DFT results

4H-SiC, Mg–B complex (Mg_Si–B_C), 4H polytype, charge 0, spin 1/2, on the hexagonal site of Si and the quasi-cubic site of C, about C1 symmetry / DD-PBE0 on HSE06 geometries (remark: this charge is never the stable one) / net unpaired spin on all boron atoms combined: 0.02 electrons / net unpaired spin on all carbon atoms combined: 0.90 electrons / net unpaired spin on all magnesium atoms combined: 0.04 electrons / net unpaired spin on all silicon atoms combined: 0.05 electrons
BN in F-43m, Ti on B's site, charge -1, spin 1, about Td symmetry / r²SCAN on HSE06 geometries / net unpaired spin on all boron atoms combined: 0.31 electrons / net unpaired spin on all nitrogen atoms combined: 0.27 electrons / net unpaired spin on all titanium atoms combined: 1.43 electrons